Computed values

compound; case; theory; remark; result
fluorinated monoclinic HfO2(-111), with 18.3 F per nm²; ligand transfer F* + HBr → Br* + HF, which hands Br to a top Hf atom (originally bonded to 5 F and 3 O), 1.31 nm² cell; ωB97M-V//r²SCAN+rVV10; "r2SCAN+rVV10 missed its lab check on barriers; a higher saddle may lie on the way; a lower path may exist; a surface atom is also pulled from its site; other bonds change too; the saddle covers only part of the step; the starting site has a lower form; the surface is metastable, as it has a lower form"; reverse barrier from the adsorbed products 0.56 eV
(101) face of α-cristobalite (SiO2) bearing 4.9 single silanols (≡Si–OH) per square nanometre; "reaction O-H* + O-Sn(NMe2)3* → (O)2Sn(NMe2)2* + HNMe2 (later ligand exchange; following O-H* + Sn(NMe2)4 → O-Sn(NMe2)3* + HNMe2; the grafted Sn is bonded to one O of the surface), 1.63 nm² cell"; RPBE//r²SCAN+rVV10; "r2SCAN+rVV10 missed its lab check on barriers; a higher saddle may lie on the way; the saddle covers only a later part of the step; the saddle covers only part of the step"; reverse barrier from the adsorbed products 0.26 eV
C dangling bond (three Si back bonds) near the interface of SiO2 with the polar faces of 4H-SiC; 0.8 Å into the 4H-SiC from interface 2, the C face, (000-1), of 4H-SiC against SiO2, total charge +1, reaction: C-H → bare C + H in a nearby bond; HSE06; "one path at one site in one model; the products have a lower arrangement; this method missed its lab check"; backward barrier 0.64 eV
otherwise H-covered Al0.25Ga0.75N(0001); "reaction Mg(C5H5)2(g) + NH2* → NH(MgC5H5)* + C5H6(g) (exchange with a surface group; the two bonds swap partners) at a surface Ga atom, H on three top atoms in four, a neighbouring Ga bears H, 1.04 nm² cell"; HSE06-D3(BJ)//r²SCAN+rVV10; "not checked against measurements; a higher saddle may lie on the way; one random arrangement of the alloy; the saddle covers only a later part of the step; the saddle covers only part of the step; the surface rearranged as it relaxed"; reverse barrier from the adsorbed products 0.62 eV
Ti(0001) with 3.4 I per nm² on its terrace; etch step *TiI3 + *I → TiI4(g) (the Ti is an adatom, and takes I from the terrace), 1.19 nm² cell; rev-vdW-DF2//r²SCAN+rVV10; "not checked against measurements; a higher saddle may lie on the way; its electronic state is in doubt; other bonds change too; r2SCAN+rVV10's magnetism here may be an artefact; the reference surface isn't in its lowest form"; reverse barrier from the adsorbed products 0.08 eV
(100)-(2×1) Si0.5Ge0.5 with one Cl on each dimer atom; "etch step (*Ge)SiCl3 + Cl(g) → *Ge• + SiCl4(g) (Cl• breaking the last Si-Ge back bond, from the Si side; once the site has reacted with 2 Cl2), at a site where one Si atom starts bonded to Cl at 2.07, Cl at 2.07, Cl at 2.09, Cl at 2.68, Ge at 2.55 Å, 1.22 nm² cell"; HSE06-D3(BJ)//r²SCAN+rVV10; "this method missed its lab check on barriers; includes the strain of a crowded layer; one random arrangement of the alloy; other bonds change too; semilocal DFT tends to lower or remove radicals' barriers"; reverse barrier from the adsorbed products 4.77 eV
clean (001) surface of anatase TiO2; etch step COF2(g) → COF (on 1 O and 1 Ti) + F (on 1 Ti) (COF2 breaking its C-F bond), 1.28 nm² cell; r²SCAN+rVV10; "not checked against measurements; a barrierless path may exist; a higher saddle may lie on the way; the path starts from an adduct; the saddle covers only a later part of the step; the saddle covers only part of the step; the surface is metastable, as it has a lower form"; barrier height for the reverse reaction 1.01 eV
H-covered Ge(111) with one adatom bound to each topmost Ge; "etch step (*Ge)GeF3 + HCl(g) → *GeH + GeClF3(g) (HCl breaking the last Ge-Ge back bond; once the site has reacted with 2 HF), 1.25 nm² cell"; HSE06-D3(BJ)//r²SCAN+rVV10 with a ωB97M-V cluster correction; "r2SCAN+rVV10 missed its lab check on barriers; its electronic state is in doubt; may include the relief of strain in an etched pit"; reverse barrier from the adsorbed products 2.85 eV
clean InP(110); "etch step *InBr + Br2(g) → *InBr-Br + Br (on 1 P), where Br is shared with In (Br2 splitting its Br-Br bond; once the site has reacted with 1 Br2), 1.47 nm² cell"; r²SCAN+rVV10; "not checked against measurements; a higher saddle may lie on the way; a lower path may exist; the saddle covers only a later part of the step; the saddle covers only part of the step"; barrier height for the reverse reaction 0.07 eV
near-interface Ge dangling bond with two Si and one Ge back-bonds at SiO2 on strain-relaxed Si0.5Ge0.5(001); 0.5 Å into the Si0.5Ge0.5 from interface 2, total charge 0, reaction: Ge-H + HF → Ge-F + H2; r2SCAN; "one path at one site in one model; the products have a lower arrangement; not checked against measurements"; "backward barrier 1.04 eV; energy difference between final and initial states, E_f − Ei 0.41 eV"
5-fold site on the GaF3(01-12) surface; ligand transfer F* + HBr → Br* + HF, which hands Br to a top Ga atom (originally bonded to 5 F), 2.01 nm² cell; HSE06-D3(BJ)//r²SCAN+rVV10; "r2SCAN+rVV10 missed its lab check on barriers; a higher saddle may lie on the way; a lower path may exist; the saddle covers only a later part of the step; the saddle covers only part of the step"; reverse barrier from the adsorbed products 1.23 eV
Ta(110) with 0.8 Br/nm² on the terrace; etch step *Ta + *Br → TaBr(g) (the Ta is an adatom, and takes Br from the terrace), 1.23 nm² cell; r²SCAN+rVV10; "not checked against measurements; a higher saddle may lie on the way; the product is barely a minimum"; reverse barrier from the adsorbed products 0.01 eV
dimer-reconstructed Si(100)-(2×1) surface with each dimer atom capped by one Cl; etch step F(g) → F (on its neighbour Si), with the surface's Si-Si (the named bond) parted (the first reaction of F• near the Si-Si dimer bond of (*Si)2(*SiCl)SiCl), 1.18 nm² cell; r²SCAN+rVV10; "this method missed its lab check on barriers; a barrierless path may exist; a lower path may exist; another bond may react more easily; its electronic state is in doubt; semilocal DFT tends to lower or remove radicals' barriers; the etchant has already bound at the start; the saddle covers only part of the step; the saddle may be that of another motion"; barrier height for the reverse reaction 1.37 eV
an As dangling bond (backed by two Ga and one In) near the interface of Al2O3 on In0.5Ga0.5As(110); 1.0 Å into the In0.5Ga0.5As from interface 1, the upper (110) face of In0.5Ga0.5As against Al2O3, total charge 0, reaction: As• + NH3 → As-NH2 + H; HISS; "one path at one site in one model; the released atom ends up bonded, not free; an end point may not be fully relaxed; more than one step, with one saddle converged; not checked against measurements"; backward barrier 1.02 eV
Si DB backed by three Si atoms near the Si(001)/Si2N2O interface; 1.0 Å into the Si from interface 2, total charge 0, reaction: Si• + H2O → Si-OH + H; LC-ωPBE; "one path at one site in one model; the bonds that change differ from those named; the released atom ends up bonded, not free; not checked against measurements"; backward barrier 1.59 eV
amorphous Ta2O5 slab terminated with OH at an areal density of 4.7 nm⁻²; etch step *Ta + *OH + HF(g) → *Ta-F + H2O(g) (HF turning OH into H2O), at a site with one Ta that starts bonded to O at 1.90, O at 1.90, O at 1.90, O at 2.04, O at 2.09 and O at 2.10 Å, 1.27 nm² cell; rev-vdW-DF2//r²SCAN+rVV10; "not checked against measurements; a higher saddle may lie on the way; one patch of a glass that a learned potential made; the saddle covers only a later part of the step; the saddle covers only part of the step; the surface is metastable, as it has a lower form"; reverse barrier from the adsorbed products 0.29 eV
Si DB backed by three Si atoms near the Si(001)/Al2O3 interface; 0.9 Å into the Si from interface 1, the upper (001) face of Si against Al2O3, total charge 0, reaction: Si-H + NH3 → Si-NH2 + H2; r2SCAN; "one path at one site in one model; an end point may not be fully relaxed; more than one step, with one saddle converged; not checked against measurements"; backward barrier 1.51 eV
otherwise clean AlN(10-10); "reaction Zn(C2H5)2(g) + NH2* → NH(ZnC2H5)* + C2H6(g) (exchange with a surface group; the two bonds swap partners) at a surface Al atom, a neighbouring N bears H, 1.23 nm² cell"; HSE06-D3(BJ)//r²SCAN+rVV10; "not checked against measurements; a barrierless path may exist; a higher saddle may lie on the way; a lower path may exist; the saddle covers only a later part of the step; the saddle covers only part of the step"; reverse barrier from the adsorbed products 0.38 eV
β-phase Si3N4(0001) with mixed surface termination, 6.0 NH2 plus 6.0 NH per nm²; etch step (*N)2(*NH)SiF + HF(g) + H2O(g) → (*N)(*NH)SiF2 + *NH + H2O(g) (HF breaking the Si-N back bond (to *N), with H2O as the proton's relay), 1.50 nm² cell; rev-vdW-DF2//r²SCAN+rVV10; "r2SCAN+rVV10 missed its lab check on barriers; a barrierless path may exist; a higher saddle may lie on the way; the saddle covers only a later part of the step; the saddle covers only part of the step"; reverse barrier from the adsorbed products 0.18 eV
oxygen vacancy near the SiO2/Ge(001) interface; 0.5 Å into the amorphous SiO2 from interface 1, total charge 0, reaction: Si-Ge + H2 → Si-H + H-Ge; r²SCAN+rVV10; "one path at one site in one model; an end point may not be fully relaxed; may include a change elsewhere in the stack; more than one step, with one saddle converged; not checked against measurements"; backward barrier 1.62 eV
bare wurtzite ZnO(10-10); reaction ZrCp(NMe2)3 → Zr(C5H5)(NMe2)2* + NMe2* (dissociative adsorption), 1.34 nm² cell; rev-vdW-DF2//r²SCAN+rVV10; "r2SCAN+rVV10 missed its lab check on barriers; a higher saddle may lie on the way; a lower path may exist; crowded by its periodic images; the saddle covers only a later part of the step; the saddle covers only part of the step"; reverse activation barrier Ea(rev) 0.92 eV